{"compound": "rock-salt ClCs", "space_group": "No. 225", "method": "PW91", "remark": "doubtful", "direction-averaged hole mass mh (harmonic mean) [m_e]": 1.851}
{"compound": "Cl2NbS2", "space_group": "No. 12", "method": "PBE+D3(BJ)", "remark": "doubtful", "direction-averaged hole mass mh (harmonic mean) [m_e]": 2.190}
{"compound": "Ag3LiS4Zn2", "space_group": "No. 44", "system": "pressure: 5 GPa", "method": "GLLB-SC", "direction-averaged hole mass mh (harmonic mean) [m_e]": 0.455}
{"compound": "BF10PPb", "space_group": "No. 189", "method": "PW91", "remark": "doubtful", "direction-averaged hole mass mh (harmonic mean) [m_e]": 5.141}
{"compound": "Cs2NaAlCl6", "space_group": "Fm-3m", "method": "PBEsol", "remark": "doubtful", "direction-averaged hole mass mh (harmonic mean) [m_e]": 1.635}
{"compound": "Pb3HfZr2O9", "space_group": "Cmmm", "method": "mBJ", "remark": "doubtful", "direction-averaged hole mass mh (harmonic mean) [m_e]": 0.639}
{"compound": "HgMgSe2", "space_group": "No. 6", "system": "(001) biaxial strain, ε∥ = +1%, ε⊥ = 0", "method": "PBEsol", "direction-averaged hole mass mh (harmonic mean) [m_e]": 0.458, "strain energy [meV/atom]": 1.806, "average in-plane stress (tensile positive) [GPa]": 1.064}
{"compound": "CsF6Rb2Sc", "space_group": "No. 87", "method": "r²SCAN", "remark": "doubtful", "direction-averaged hole mass mh (harmonic mean) [m_e]": 3.573}
{"compound": "Bi2SeTe2", "system": "sheet, +1% uniaxial strain in its plane, at right angles to a shortest lattice vector", "method": "r²SCAN", "direction-averaged hole mass mh (harmonic mean) [m_e]": 0.558}
{"compound": "MgGe2ZnO4", "space_group": "P3m1", "method": "SCAN", "direction-averaged hole mass mh (harmonic mean) [m_e]": 2.631}
{"compound": "GeMgO2", "space_group": "No. 99", "system": "pressure: 6 GPa", "method": "GLLB-SC", "remark": "doubtful", "direction-averaged hole mass mh (harmonic mean) [m_e]": 2.181}
{"compound": "La3O6Sc", "space_group": "No. 8", "method": "PBEsol", "direction-averaged hole mass mh (harmonic mean) [m_e]": 1.918}
{"compound": "Ga3AlIn2N6", "space_group": "P31m", "system": "+3% uniaxial strain along [1-100]", "method": "mBJ", "direction-averaged hole mass mh (harmonic mean) [m_e]": 0.587}
{"compound": "HfKLaO6Ti", "space_group": "No. 216", "system": "pressure: 3 GPa", "method": "PBEsol", "remark": "doubtful", "direction-averaged hole mass mh (harmonic mean) [m_e]": 1.264}
{"compound": "Ga3O6Sc", "space_group": "No. 164", "method": "PBE", "direction-averaged hole mass mh (harmonic mean) [m_e]": 0.701}
{"compound": "MoSe3TeW", "space_group": "No. 156", "system": "-2.4% (0001) biaxial strain", "method": "r2SCAN+D3(BJ)", "direction-averaged hole mass mh (harmonic mean) [m_e]": 1.856, "strain energy [meV/atom]": 17.73, "average in-plane stress (tensile positive) [GPa]": -5.581}
{"compound": "ScAl3O6", "space_group": "P-3m1", "system": "at 8 GPa", "method": "TPSS", "direction-averaged hole mass mh (harmonic mean) [m_e]": 0.807}
{"compound": "ScGaO3", "space_group": "R3c", "system": "-3% uniaxial strain along [0001]", "method": "PBEsol", "remark": "doubtful", "direction-averaged hole mass mh (harmonic mean) [m_e]": 0.969}
{"compound": "Ge2STe", "space_group": "Cm", "system": "-1.2% uniaxial strain along [100]", "method": "PBEsol", "remark": "doubtful", "direction-averaged hole mass mh (harmonic mean) [m_e]": 0.059}
{"compound": "MgSn3O4", "space_group": "Amm2", "method": "r²SCAN", "remark": "doubtful", "direction-averaged hole mass mh (harmonic mean) [m_e]": 0.882}
{"compound": "CdClCsI2", "space_group": "No. 47", "system": "-1% (010) biaxial strain", "method": "PBE", "remark": "doubtful", "direction-averaged hole mass mh (harmonic mean) [m_e]": 0.596}
{"compound": "Ga4NP3", "space_group": "P-4m2", "system": "+2.25% shear strain between [100] and [001]", "method": "PBE", "direction-averaged hole mass mh (harmonic mean) [m_e]": 0.170, "strain energy [meV/atom]": 2.018, "τ [GPa]": 1.570}
{"compound": "NaLiNb2O6", "space_group": "R3", "system": "+0.75% shear strain between [0001] and [1-100]", "method": "PBE", "direction-averaged hole mass mh (harmonic mean) [m_e]": 2.948, "strain energy [meV/atom]": 0.065, "τ [GPa]": 0.221}
{"compound": "CdO6Rb2Se2", "space_group": "No. 166", "method": "PBE", "remark": "doubtful", "direction-averaged hole mass mh (harmonic mean) [m_e]": 7.298}
{"compound": "MgZnGe2O6", "space_group": "R3", "method": "PBEsol", "direction-averaged hole mass mh (harmonic mean) [m_e]": 2.232}
{"compound": "HfN8Si5", "space_group": "No. 166", "method": "r²SCAN", "direction-averaged hole mass mh (harmonic mean) [m_e]": 0.632}
{"compound": "CsFGeI2", "space_group": "No. 6", "method": "PBEsol", "direction-averaged hole mass mh (harmonic mean) [m_e]": 0.224}
{"compound": "Ba2O9SrTi3", "space_group": "No. 65", "system": "pressure: 20 GPa", "method": "AM05+U", "direction-averaged hole mass mh (harmonic mean) [m_e]": 1.024}
{"compound": "CdZn3O4", "space_group": "Pm", "system": "+3% biaxial strain in the (001) plane", "method": "PBE", "remark": "doubtful: the gap is so narrow that the bands may be inverted", "direction-averaged hole mass mh (harmonic mean) [m_e]": 0.173}
{"compound": "ClLaTe", "space_group": "No. 129", "system": "uniaxial strain ∥ [110]: -2.4%", "method": "AM05", "direction-averaged hole mass mh (harmonic mean) [m_e]": 0.502}
{"compound": "Be2ClN2Y", "space_group": "No. 187", "system": "+0.8% (0001) biaxial strain", "method": "PBE", "remark": "doubtful", "direction-averaged hole mass mh (harmonic mean) [m_e]": 1.321}
{"compound": "O6SnSr2Ti", "space_group": "No. 87", "method": "LDA+U", "remark": "doubtful", "direction-averaged hole mass mh (harmonic mean) [m_e]": 1.924}